First-principles data

H₈N₂IBr (P4mm, No. 99); RPA@r2SCAN; alloy formation enthalpy from the P4/nmm parent compounds H₄NI and H₄NBr: 5.537 meV/atom